According to DFT (PBEsol), CoNiAg6 [Cmmm] has a net magnetic moment of 0.2 μB/atom.
At the HSE06 hybrid DFT level, CsOsF6 [R-3m] (-0.5% uniaxial strain along [1-100]) (remark: doubtful) shows a hole mass (harmonic mean over directions) of 8.435 m_e.